Calculated properties

Calculations on grain boundary diffusion of Si along the Σ5 (210)[001] symmetric tilt grain boundary in fcc Rh with GGA-PBEsol (remark: the same calculation in r2SCAN missed its lab check) yield an activation energy for migration of the Si–vacancy pair on Rh sites along [001] of 1.24 eV, an activation energy for migration of the Si–vacancy pair on Rh sites along [1-20] of 1.85 eV, an E$_{m}$ of the Si interstitial/interstitialcy along [001] of 1.50 eV and an E$_{m}$ of the Si interstitial/interstitialcy along [1-20] of 2.42 eV.